{"compound": "RbKSiTe₃", "space_group": "P1̄", "method": "r2SCAN+rVV10", "calculated lowest direct energy gap with spin–orbit effects [eV]": 1.52}
{"compound": "YAgW2O8", "space_group": "P1", "method": "r2SCAN", "calculated lowest direct energy gap with spin–orbit effects [eV]": 2.43}
{"compound": "Ca₃Sn₂", "space_group": "P4₃2₁2", "method": "r2SCAN", "calculated lowest direct energy gap with spin–orbit effects [eV]": 0.70}
{"compound": "NaPbTaO₅", "space_group": "C2/c", "method": "r2SCAN", "calculated lowest direct energy gap with spin–orbit effects [eV]": 1.65}
{"compound": "TlMgGaO₄", "space_group": "R3m", "method": "r2SCAN", "calculated lowest direct energy gap with spin–orbit effects [eV]": 1.44}
{"compound": "Cs₂HgIn₂Cl₆", "space_group": "P1̄", "method": "r2SCAN+rVV10", "calculated lowest direct energy gap with spin–orbit effects [eV]": 3.39}
{"compound": "galena (PbS)", "method": "r2SCAN+rVV10", "calculated lowest direct energy gap with spin–orbit effects [eV]": 0.10, "experimental value": "smallest direct gap 0.41 eV (rocksalt, 300 K, direct)"}
{"compound": "RbSrTaS4", "space_group": "P21/m", "method": "r2SCAN+rVV10", "calculated lowest direct energy gap with spin–orbit effects [eV]": 2.84}
{"compound": "Nb₄Ir₅Sb₅", "space_group": "I4̄", "method": "r2SCAN", "calculated lowest direct energy gap with spin–orbit effects [eV]": 1.19}
{"compound": "YbAl₂Se₄", "space_group": "Cccm", "method": "r2SCAN", "calculated lowest direct energy gap with spin–orbit effects [eV]": 0.42}
{"compound": "K₂AcScTe₄", "space_group": "P2/m", "method": "r2SCAN+rVV10", "calculated lowest direct energy gap with spin–orbit effects [eV]": 1.19}
{"compound": "HgCd₄Se₅", "space_group": "R3m", "method": "r2SCAN+rVV10", "calculated lowest direct energy gap with spin–orbit effects [eV]": 0.38}
{"compound": "Na2CaSnAs2", "space_group": "Pmc21", "method": "r2SCAN+rVV10", "calculated lowest direct energy gap with spin–orbit effects [eV]": 0.74}
{"compound": "NaICl₂", "space_group": "R3̄m", "method": "r2SCAN+rVV10", "calculated lowest direct energy gap with spin–orbit effects [eV]": 1.26}
{"compound": "TaMnCoGa", "space_group": "F-43m", "method": "r2SCAN", "calculated lowest direct energy gap with spin–orbit effects [eV]": 0.26}
{"compound": "Na₂SnTeO₆", "space_group": "P2₁/c", "method": "r2SCAN", "calculated lowest direct energy gap with spin–orbit effects [eV]": 2.08}